DFT results

SnSiO4 (P-3m1, trigonal) was studied in MACE-MPA-0+D3(BJ) (machine-learned potential), where its shear modulus (Hill average) equals 11.49 GPa, its Young's modulus (Hill average) equals 33.09 GPa, its elastic constant C11 equals 116.3 GPa, its elastic constant C12 equals 65.14 GPa, its elastic constant C13 equals 72.25 GPa and its elastic constant C33 equals 213.0 GPa.
α-cesium lead iodide was studied in PBEsol, where its shear modulus (Hill average) equals 7.46 GPa, its Young's modulus (Hill average) equals 19.60 GPa, its elastic constant C11 equals 43.68 GPa, its elastic constant C12 equals 4.35 GPa and its elastic constant C44 equals 3.37 GPa.